{"compound": "NaCl-type SnP(001) surface", "system": "11.2 Å thick film", "method": "revPBE", "remark": "doubtful: it includes the strain energy of another functional's geometry", "specific surface energy [J/m^2]": 0.33}
{"compound": "face-centered cubic Ti(001) surface", "system": "6.1 Å thick film", "method": "DFT-PBE", "remark": "doubtful: it includes the strain energy of another functional's geometry", "specific surface energy [J/m^2]": 1.64, "measured": "Ti (phase not stated): mean surface energy 1.69 J/m² (at the melting point)"}
{"compound": "NiSnAs2(11-20) surface", "space_group": "R3m", "system": "8.0 Å thick film", "method": "PET-OMat-S (machine-learned potential)", "specific surface energy [J/m^2]": 0.24}
{"compound": "RbBr(110) surface", "space_group": "Pm-3m", "system": "16.8 Å thick film", "method": "DFT (LDA)", "specific surface energy [J/m^2]": 0.24}
{"compound": "Nb2SiC(110) surface", "space_group": "P4/mmm", "system": "9.7 Å thick film", "method": "DFT-PBE", "specific surface energy [J/m^2]": 0.27}
{"compound": "RhGe(001) surface", "space_group": "Pnma", "system": "6.5 Å thick film", "method": "CHGNet 0.3.0 (machine-learned potential)", "specific surface energy [J/m^2]": 0.83}
{"compound": "TiNbO4(100) surface", "space_group": "Cmmm", "system": "6.6 Å thick film", "method": "DFT-PBE", "remark": "doubtful: it includes the strain energy of another functional's geometry", "specific surface energy [J/m^2]": 0.38}
{"compound": "TiGe2O6(001) surface", "space_group": "C2/c", "system": "10.5 Å thick film", "method": "DFT-PBEsol", "specific surface energy [J/m^2]": 1.17}
{"compound": "AuCuSb", "space_group": "Pmm2", "system": "(010) surface, 6.3 Å film", "method": "DFT-PBEsol", "specific surface energy [J/m^2]": 0.79}
{"compound": "wurtzite InAs(11-20) surface", "system": "4.4 Å thick film", "method": "PET-OMAD-S+D3(BJ) (machine-learned potential)", "specific surface energy [J/m^2]": 0.67, "measured": "InAs (F-43m): surface energy 0.43 J/m² (single crystal, (110) face, indentation)"}
{"compound": "cubic AlN(110) surface", "space_group": "F-43m", "system": "9.3 Å thick film", "method": "DFT-PBE", "remark": "doubtful: it includes the strain energy of another functional's geometry", "specific surface energy [J/m^2]": 2.30}
{"compound": "CaCO", "space_group": "I4mm", "system": "(100) surface, 9.0 Å film", "method": "DFT-PBEsol", "specific surface energy [J/m^2]": 0.57}
{"compound": "ordered GeS0.5Te0.5(11-20) surface", "space_group": "R3m", "system": "4.0 Å thick film", "method": "DFT-PBEsol", "specific surface energy [J/m^2]": 0.24}
{"compound": "Ti2HfCN2(010) surface", "space_group": "Imm2", "system": "6.5 Å thick film", "method": "DFT-PBE", "remark": "doubtful: it includes the strain energy of another functional's geometry", "specific surface energy [J/m^2]": 1.46}
{"compound": "AlGa2As3(11-20) surface", "space_group": "P3m1", "system": "4.0 Å thick film", "method": "DFT (LDA)", "remark": "doubtful: it includes the strain energy of another functional's geometry", "specific surface energy [J/m^2]": 0.69}
{"compound": "2H-CuInO2", "space_group": "P63/mmc", "system": "(11-20) surface, 6.6 Å film", "method": "DFT-PBEsol", "specific surface energy [J/m^2]": 0.91}
{"compound": "NiRhCuAl", "space_group": "Pmm2", "system": "(110) surface, 6.4 Å film", "method": "DFT-PBEsol", "specific surface energy [J/m^2]": 1.65}
{"compound": "WZ AlAs(11-20) surface", "system": "16.0 Å thick film", "method": "DFT-PBE", "remark": "doubtful: it includes the strain energy of another functional's geometry", "specific surface energy [J/m^2]": 0.64}
{"compound": "monoclinic GaAlO3(100) surface", "system": "11.8 Å thick film", "method": "PET-OMat-S (machine-learned potential)", "specific surface energy [J/m^2]": 0.64}
{"compound": "C14 SrMg2(10-10) surface", "system": "16.7 Å thick film", "method": "WC", "remark": "doubtful: it includes the strain energy of another functional's geometry", "specific surface energy [J/m^2]": 0.59}
{"compound": "TiTaAgAl3(010) surface", "space_group": "Amm2", "system": "8.0 Å thick film", "method": "DFT-PBE", "specific surface energy [J/m^2]": 1.68}
{"compound": "GaPO4(100) surface", "space_group": "I-4", "system": "7.5 Å thick film", "method": "MS2", "remark": "doubtful: it includes the strain energy of another functional's geometry", "specific surface energy [J/m^2]": 0.91}
{"compound": "alpha-Ta2C", "space_group": "P-3m1", "system": "(10-10) surface, 8.0 Å film", "method": "optB86b-vdW", "remark": "doubtful: it includes the strain energy of another functional's geometry", "specific surface energy [J/m^2]": 3.97}
{"compound": "HfTaNbC3(010) surface", "space_group": "Imm2", "system": "4.5 Å thick film", "method": "r²SCAN+D3(BJ)", "specific surface energy [J/m^2]": 2.23}